{"compound": "hexagonal ScPtGa", "space_group": "P-62m, No. 189", "method": "DFT (PBEsol)", "bulk modulus [GPa]": 137}
{"compound": "rhombohedral Ag5Al2", "space_group": "R-3m, No. 166", "system": "(10-11) face, 10.0 Å film", "method": "EAM (force field)", "remark": "doubtful: the cells may differ in a second way, such as a distortion that only some of them made, so their differences needn't come from the stated change", "surface energy [J/m²]": 1.05}
{"compound": "Sr3LaAg2Zn2", "space_group": "Cm", "method": "BEEF-vdW", "computed band gap [eV]": 0.00}
{"compound": "monoclinic Au2AgTe4", "space_group": "C2/c, No. 15", "method": "HSE06 hybrid DFT", "density of states within about 0.4 eV of the Fermi level [states/eV per atom]": 0.340}
{"compound": "tetragonal CaMgY2", "space_group": "P4/mmm, No. 123", "method": "WC", "density of states within about 0.2 eV of the Fermi level [states/eV per atom]": 1.183, "mean Fermi velocity [10⁵ m/s]": 1.804}
{"compound": "Zr2V3W", "space_group": "R-3m", "system": "neutral Zr vacancy, 24-atom cell, from the pure elements", "method": "r2SCAN meta-GGA", "defect formation energy [eV]": 4.78}
{"compound": "cubic Sc4O", "space_group": "Pm-3m, No. 221", "system": "point defect V_Sc^0 (12-fold site), 35-atom cell, O-rich", "method": "r2SCAN meta-GGA", "defect formation energy [eV]": -0.27}
{"compound": "hexagonal Zr3NbC2N2", "space_group": "P-6m2, No. 187", "method": "optB88-vdW", "density of states within about 0.4 eV of the Fermi level [states/eV per atom]": 0.312}
{"compound": "rhombohedral Bi3Se4", "space_group": "R-3m, No. 166", "system": "point defect Ge_Bi (site 2 of 2), 1 in 12", "method": "BEEF-vdW", "remark": "doubtful: it includes the strain energy of another functional's geometry", "substitution energy [eV]": -0.15}
{"compound": "NpSbSe", "space_group": "P4/nmm", "system": "neutral N interstitial, 24-atom cell, from the pure elements", "method": "r2SCAN meta-GGA", "remark": "doubtful: it includes the strain energy of another functional's geometry", "defect formation energy [eV]": 0.30}
{"compound": "rhombohedral KMg2Cd2As3", "space_group": "R-3m, No. 166", "system": "(11-20) face, 11.0 Å film", "method": "r2SCAN meta-GGA", "surface energy [J/m²]": 0.53}
{"compound": "rhombohedral La2PoH4", "space_group": "R-3m, No. 166", "system": "point defect Sb_Po, 1 in 4", "method": "BEEF-vdW", "remark": "doubtful: it includes the strain energy of another functional's geometry", "substitution energy [eV]": 1.22}